First-principles data

* bixbyite In₂O₃ (Ia-3), aluminum replacing indium complexed with aluminum replacing indium, charge +1, spin 1/2, on the In site with 6 O at a mean 2.18 Å and the In site with 6 O at a mean 2.19 Å, about C1 symmetry, nucleus: In with 6 O at 2.13 to 2.25 Å, 3.88 Å from the atom with the most spin: HSE06 hybrid DFT (remark: the isotropic part lacks core polarization) A_iso(¹¹⁵In) -50.5 MHz, ¹¹⁵In dipolar hyperfine coupling T (A∥ = A_iso + 2T) 1.78 MHz